formula & symmetry & case & method & remark & result \\
\hline
TaNb2V3Mn6 & Cmmm, no. 65 & - & SG4 & - & near-Fermi-level density of states (DOS, window half-width ≈ 0.4 eV) 0.514 states/eV per atom; formation energy referenced to the P4/mmm phases of NbVMn2 and TaVMn2 0.339 meV per atom \\
δ-molybdenum mononitride & P63mc, no. 186 & - & OFR2 & - & near-Fermi-level density of states (DOS, window half-width ≈ 0.4 eV) 0.395 states/eV per atom \\
SnSi4Ge2C & Pm, no. 6 & - & hybrid DFT (HSE06) & - & near-Fermi-level density of states (DOS, window half-width ≈ 0.4 eV) 0.092 states/eV per atom; max. Γ phonon freq. (computed cell) 760.0 1/cm; formation energy referenced to the Pm phases of SnSi6C and SnGe6C -5.265 meV per atom \\
Ta8SiGe3 & P422 & - & DFT (r2SCAN) & - & near-Fermi-level density of states (DOS, window half-width ≈ 0.4 eV) 0.561 states/eV per atom \\
YSnSb2 & P4/mmm, no. 123 & - & DFT-PBEsol & - & near-Fermi-level density of states (DOS, window half-width ≈ 0.4 eV) 0.504 states/eV per atom; max. Γ phonon freq. (computed cell) 180.6 1/cm \\
Mg2CoZn3 & R-3m, no. 166 & - & optB86b-vdW & - & near-Fermi-level density of states (DOS, window half-width ≈ 0.4 eV) 0.482 states/eV per atom \\
BaCa4Zn & P4/mmm & - & r²SCAN+SOC & - & near-Fermi-level density of states (DOS, window half-width ≈ 0.4 eV) 1.074 states/eV per atom \\
HfNiSi4 & C2/m & - & DFT (r2SCAN) & - & near-Fermi-level density of states (DOS, window half-width ≈ 0.4 eV) 0.329 states/eV per atom; max. Γ phonon freq. (computed cell) 446.4 1/cm \\
PtMg2 & Fm-3m, no. 225 & - & MS-PBEl & doubtful & near-Fermi-level density of states (DOS, window half-width ≈ 0.4 eV) 0.317 states/eV per atom \\
Y6C3Se2S & C2/m, no. 12 & +1.5% biaxial strain in the (001) plane & DFT-PBEsol & - & near-Fermi-level density of states (DOS, window half-width ≈ 0.4 eV) 0.162 states/eV per atom; strain energy per atom 5.867 meV per atom; direction-averaged in-plane stress σip (positive for tension) 3.228 GPa \\
Nb6Pt3CuNi2 & C2/m & - & hybrid DFT (HSE06) & - & near-Fermi-level density of states (DOS, window half-width ≈ 0.4 eV) 0.497 states/eV per atom \\
CrCu3Te2Se2 & Cmm2, no. 35 & - & HISS & - & near-Fermi-level density of states (DOS, window half-width ≈ 0.4 eV) 0.315 states/eV per atom; spin polarisation near the Fermi level 50.08 %; maximum site-projected spin moment 3.047 μB; formation energy referenced to the P-43m phases of CrCu3Se4 and CrCu3Te4 -0.024 meV per atom \\
Co3Ir & P-6m2, no. 187 & - & SOGGA11 & - & near-Fermi-level density of states (DOS, window half-width ≈ 0.4 eV) 1.323 states/eV per atom; spin polarisation near the Fermi level -21.44 %; maximum site-projected spin moment 1.693 μB \\
Ti5MoAl2C4 & P-3m1, no. 164 & - & optPBE-vdW & - & near-Fermi-level density of states (DOS, window half-width ≈ 0.4 eV) 0.367 states/eV per atom \\
Sc2Co3Ir & R-3m, no. 166 & - & DFT-PBEsol & - & near-Fermi-level density of states (DOS, window half-width ≈ 0.4 eV) 1.225 states/eV per atom; max. Γ phonon freq. (computed cell) 318.3 1/cm \\
Mo2TiTe6 & R-3, no. 148 & - & vdW-DF-cx & - & near-Fermi-level density of states (DOS, window half-width ≈ 0.4 eV) 0.580 states/eV per atom \\
Ba2PtZnSb2 & Amm2, no. 38 & - & DFT (r2SCAN) & - & near-Fermi-level density of states (DOS, window half-width ≈ 0.4 eV) 0.471 states/eV per atom; max. Γ phonon freq. (computed cell) 175.9 1/cm \\
TiSn3Se8 & P2/m, no. 10 & - & LDA (VWN) & - & near-Fermi-level density of states (DOS, window half-width ≈ 0.4 eV) 0.327 states/eV per atom \\
Hf3Ni6Zn2Ga & Immm & - & r²SCAN+rVV10 & - & near-Fermi-level density of states (DOS, window half-width ≈ 0.4 eV) 0.633 states/eV per atom \\
YRh2Al2 & Fmmm & - & rSCAN & - & near-Fermi-level density of states (DOS, window half-width ≈ 0.4 eV) 0.468 states/eV per atom \\
Pd3PtSi8 & Pm-3m, no. 221 & - & DFT (r2SCAN) & - & near-Fermi-level density of states (DOS, window half-width ≈ 0.4 eV) 0.275 states/eV per atom \\
Zr4CdGa & I422 & - & r²SCAN+SOC & - & near-Fermi-level density of states (DOS, window half-width ≈ 0.4 eV) 1.055 states/eV per atom \\
Ca2AlF8 & C2/m & +1.5% shear strain between [100] and [010] & hybrid DFT (HSE06) & - & near-Fermi-level density of states (DOS, window half-width ≈ 0.4 eV) 0.336 states/eV per atom; strain energy per atom 0.132 meV per atom; τ_shear 0.314 GPa \\
Pd4Te & P-421c, no. 114 & - & DFT-PBEsol & - & near-Fermi-level density of states (DOS, window half-width ≈ 0.4 eV) 0.456 states/eV per atom; shear modulus (VRH average) 30.90 GPa; VRH Young's modulus 86.98 GPa; elastic modulus C11 199.3 GPa; elastic modulus C12 130.3 GPa; elastic modulus C13 147.1 GPa \\